cubic Ba3MgO4 (space group Pm-3m, #221) by TASK => harmonic mean of the directional hole effective masses 0.934 m_e
cubic ordered Sn0.75Ge0.25Te (space group Pm-3m, #221) by SCAN+rVV10 => ΔEf -0.15 eV per atom
monoclinic Bi2Si2O7 (space group C2/m, #12), at 6 GPa by Hartree-Fock => computed bandgap 10.49 eV
tetragonal CoRuPd2Si2 (space group P-4m2, #115) by HSE12s => net spin moment 0.45 μ_B/atom
tetragonal HfTiZrSn (space group P4mm, #99) by HSE06 => wavenumber of the lowest-lying optical phonon at the Brillouin zone centre (negative if imaginary) 121.8 cm^-1
tetragonal CaCu2Zn2B (space group P4/mmm, #123) by r²SCAN => ρ 5.714 g/cm³, mean NN distance 2.305 angstrom, a 4.022 angstrom, unit cell dimension c 5.547 angstrom, Cu-site bond length averaged over the 2 nearest neighbours 2.011 angstrom
monoclinic ordered Si0.5Ge0.25Sn0.25 (space group Cm, #8) by HSE06 => V/N 19.2 Å³/atom
tetragonal Ti2Ru3Al (space group P4/mmm, #123), +3.6% biaxial strain in the (001) plane by LDA => computed bandgap 0.00 eV
orthorhombic Ge2N2O (space group Cmc21, #36) by r²SCAN (remark: doubtful: two programs disagree under PBEsol) => ΔEf -0.66 eV per atom
Sc2Au2ZnCu (space group I4/mmm) by r²SCAN => ρ 9.952 g/cm³, mean NN distance 2.796 angstrom, a 4.870 angstrom, unit cell dimension c 17.24 angstrom, Zn-site bond length averaged over the 10 nearest neighbours 2.814 angstrom
tetragonal mercury(II) selenide (space group P42/mnm, #136) by PET-OMat-S (machine-learned potential) => highest zone-center phonon frequency of the computed cell 164.3 cm^-1
triclinic Rb2AsPS4 (space group P1, #1) by LDA => Debye temperature derived from elastic moduli 168.9 K
half-Heusler TiPtGe (space group F-43m, #216), +2% uniaxial strain along [001], other dimensions held by DSH => computed bandgap 1.28 eV
monoclinic ordered In0.25Ga0.25Al0.5N (space group C2/m, #12), at 7.5 GPa by r²SCAN => V/N 9.4 Å³/atom
HfTi2GaB (space group P4/mmm) by PET-OMat-S (machine-learned potential) (remark: without LO-TO splitting) => highest optical phonon frequency at Γ 689 cm^-1
KScS2 (space group R-3m) by r2SCAN+D3(BJ)-ATM => static εr 12.6
tetragonal BaMgGa2Al (space group I-4m2, #119) by LDA => V/N 22.6 Å³/atom
tetragonal ScHf2Cu3 (space group P4/mmm, #123) by HSE06 => V/N 17.2 Å³/atom
trigonal lithium indium ditelluride (space group P-3m1, #164), -1.5% uniaxial strain along [11-20] by MS1 => strain energy Es 1.127 meV/atom, uniaxial stress (tension positive) -0.865 GPa
Ti6CoSe2 (space group P-62m) by r²SCAN => density of electronic states g(E) within roughly 0.2 eV on either side of the Fermi level 0.644 states/eV per atom
orthorhombic ordered SrAuAs0.75P0.25 (space group Imm2, #44) by HSE06 (remark: doubtful: it includes the strain energy of another functional's geometry) => ΔH_mix relative to SrAuP (Cmc21) and SrAuAs (Cmc21) 1.117 meV/atom
tetragonal ordered Rb0.5Na0.5CaP (space group P4mm, #99) by PBEsol => ΔEf -0.74 eV per atom
orthorhombic ordered In0.25Al0.75P0.75As0.25 (space group Pmm2, #25), +1.5% biaxial strain in the (001) plane by PBEsol => V/N 22.5 Å³/atom
rhombohedral Lu2ZnTiO6 (space group R-3, #148) by HSE06 => Debye temperature derived from elastic moduli 417.7 K
rhombohedral ordered Hg0.75Cd0.25Se0.5Te0.5 (space group R3m, #160) by PBEsol (remark: without LO-TO splitting) => highest optical phonon frequency at Γ 166 cm^-1
tetragonal W3TaSi8 (space group P4/mmm, #123) by optB88-vdW => density of electronic states g(E) within roughly 0.4 eV on either side of the Fermi level 0.184 states/eV per atom
MgCdSTe (space group P3m1) by r2SCANh => V/N 29.0 Å³/atom
rhombohedral ordered AlP0.5As0.25Sb0.25 (space group R3m, #160) by PET-OMat-S (machine-learned potential) => elastic constant C44 30.87 GPa, ν_VRH 0.274, Vickers hardness predicted by an empirical model 5.308 GPa, vL (polycrystal) 5.920 km s⁻¹, polycrystalline shear wave velocity 3.304 km s⁻¹, Debye temperature derived from elastic moduli 381.7 K
Rb2AgBr3Cl (space group Amm2) by PBEsol => density of electronic states g(E) within roughly 0.2 eV on either side of the Fermi level 0.447 states/eV per atom, Voigt–Reuss–Hill shear modulus 6.12 GPa, modulus of elasticity (Hill average) 15.53 GPa, ν_VRH 0.269, vL (polycrystal) 2.279 km s⁻¹, polycrystalline shear wave velocity 1.280 km s⁻¹
SrScZn2Ga2 (space group P-3m1), on the lattice of SrYZn2Ga2 by HISS => computed bandgap 0.00 eV
monoclinic ordered ZnGaSnSb2.5P0.5 (space group C2, #5) by r²SCAN => ΔEf -0.12 eV per atom
rhombohedral SrThCl6 (space group R-3, #148) by PBEsol+SOC (remark: doubtful: it includes the strain energy of another functional's geometry) => ΔEf -2.27 eV per atom